Crystal; Space group; Method; Result
Ca4O3F2; C2/m; r²SCAN; "root mean square displacement (RMSD) of F along the crystallographic a axis at 298 K 0.097 Å; root mean square displacement (RMSD) of F along the crystallographic b axis at 298 K 0.098 Å; rms vibrational amplitude of fluorine in the c direction at 298 K 0.090 Å"
O6SrTeTi; P-31c; r²SCAN; "rms vibrational amplitude of strontium in the c direction at 298 K 0.076 Å; rms displacement of Sr perpendicular to c at 298 K 0.098 Å; rms vibrational amplitude of titanium in the c direction at 298 K 0.104 Å; rms displacement of Ti perpendicular to c at 298 K 0.070 Å; rms vibrational amplitude of tellurium in the c direction at 298 K 0.077 Å; rms displacement of Te perpendicular to c at 298 K 0.065 Å"
EuMg2Sb2; P-3m1; r²SCAN+rVV10; "rms vibrational amplitude of europium in the c direction at 298 K 0.101 Å; rms displacement of Eu perpendicular to c at 298 K 0.104 Å; rms vibrational amplitude of magnesium in the c direction at 298 K 0.111 Å; rms displacement of Mg perpendicular to c at 298 K 0.108 Å; rms vibrational amplitude of antimony in the c direction at 298 K 0.096 Å; rms displacement of Sb perpendicular to c at 298 K 0.095 Å"
Br6CaRb4; R-3c; r²SCAN+rVV10; "rms vibrational amplitude of rubidium in the c direction at 298 K 0.162 Å; rms displacement of Rb perpendicular to c at 298 K 0.177 Å; rms vibrational amplitude of calcium in the c direction at 298 K 0.125 Å; rms displacement of Ca perpendicular to c at 298 K 0.133 Å; rms vibrational amplitude of bromine in the c direction at 298 K 0.154 Å; rms displacement of Br perpendicular to c at 298 K 0.161 Å"
Ge2N3Na; Cmc2_1; r²SCAN; "root mean square displacement (RMSD) of N along the crystallographic a axis at 298 K 0.074 Å; root mean square displacement (RMSD) of N along the crystallographic b axis at 298 K 0.072 Å; rms vibrational amplitude of nitrogen in the c direction at 298 K 0.075 Å"
As2H3LiO7; C2/m; r²SCAN; "root mean square displacement (RMSD) of As along the crystallographic a axis at 298 K 0.086 Å; root mean square displacement (RMSD) of As along the crystallographic b axis at 298 K 0.091 Å; rms vibrational amplitude of arsenic in the c direction at 298 K 0.084 Å; root mean square displacement (RMSD) of O along the crystallographic a axis at 298 K 0.116 Å; root mean square displacement (RMSD) of O along the crystallographic b axis at 298 K 0.111 Å; rms vibrational amplitude of oxygen in the c direction at 298 K 0.109 Å"
Li3Sb2Sm; P-3m1; r²SCAN; "rms vibrational amplitude of lithium in the c direction at 298 K 0.153 Å; rms displacement of Li perpendicular to c at 298 K 0.138 Å; rms vibrational amplitude of samarium in the c direction at 298 K 0.087 Å; rms displacement of Sm perpendicular to c at 298 K 0.093 Å; rms vibrational amplitude of antimony in the c direction at 298 K 0.093 Å; rms displacement of Sb perpendicular to c at 298 K 0.088 Å"
La2MgO2Se2; P-4m2; r²SCAN; "rms vibrational amplitude of selenium in the c direction at 298 K 0.096 Å; rms displacement of Se perpendicular to c at 298 K 0.103 Å"
BaCa2H14Ti2; I4/mmm; r²SCAN; "rms vibrational amplitude of hydrogen in the c direction at 298 K 0.146 Å; rms displacement of H perpendicular to c at 298 K 0.150 Å"
H3La3O8V; P2_1/m; r²SCAN+U; "root mean square displacement (RMSD) of O along the crystallographic a axis at 298 K 0.095 Å; root mean square displacement (RMSD) of O along the crystallographic b axis at 298 K 0.111 Å; rms vibrational amplitude of oxygen in the c direction at 298 K 0.099 Å; root mean square displacement (RMSD) of H along the crystallographic a axis at 298 K 0.165 Å; root mean square displacement (RMSD) of H along the crystallographic b axis at 298 K 0.203 Å; rms vibrational amplitude of hydrogen in the c direction at 298 K 0.199 Å"
AlO4Pt; I4_1md; r²SCAN; "rms vibrational amplitude of platinum in the c direction at 298 K 0.041 Å; rms displacement of Pt perpendicular to c at 298 K 0.044 Å; rms vibrational amplitude of aluminum in the c direction at 298 K 0.053 Å; rms displacement of Al perpendicular to c at 298 K 0.061 Å; rms vibrational amplitude of oxygen in the c direction at 298 K 0.057 Å; rms displacement of O perpendicular to c at 298 K 0.068 Å"
defect chalcopyrite CdGa2S4; I-4; r²SCAN; "rms vibrational amplitude of cadmium in the c direction at 298 K 0.136 Å; rms displacement of Cd perpendicular to c at 298 K 0.114 Å; rms vibrational amplitude of gallium in the c direction at 298 K 0.100 Å; rms displacement of Ga perpendicular to c at 298 K 0.103 Å; rms vibrational amplitude of sulfur in the c direction at 298 K 0.108 Å; rms displacement of S perpendicular to c at 298 K 0.105 Å"
GeMnO3 ilmenite; -; r²SCAN+U; "rms vibrational amplitude of manganese in the c direction at 298 K 0.078 Å; rms displacement of Mn perpendicular to c at 298 K 0.076 Å; rms vibrational amplitude of germanium in the c direction at 298 K 0.064 Å; rms displacement of Ge perpendicular to c at 298 K 0.056 Å; rms vibrational amplitude of oxygen in the c direction at 298 K 0.076 Å; rms displacement of O perpendicular to c at 298 K 0.070 Å"
Cu2ErGe2; I4/mmm; r²SCAN; "rms vibrational amplitude of erbium in the c direction at 298 K 0.094 Å; rms displacement of Er perpendicular to c at 298 K 0.076 Å; rms vibrational amplitude of copper in the c direction at 298 K 0.095 Å; rms displacement of Cu perpendicular to c at 298 K 0.098 Å; rms vibrational amplitude of germanium in the c direction at 298 K 0.078 Å; rms displacement of Ge perpendicular to c at 298 K 0.086 Å"
Cu2In2O5; Pna2_1; r²SCAN; "root mean square displacement (RMSD) of O along the crystallographic a axis at 298 K 0.074 Å; root mean square displacement (RMSD) of O along the crystallographic b axis at 298 K 0.083 Å; rms vibrational amplitude of oxygen in the c direction at 298 K 0.073 Å"
Mg2PdO4; Cmmm; r²SCAN; "root mean square displacement (RMSD) of O along the crystallographic a axis at 298 K 0.073 Å; root mean square displacement (RMSD) of O along the crystallographic b axis at 298 K 0.069 Å; rms vibrational amplitude of oxygen in the c direction at 298 K 0.067 Å"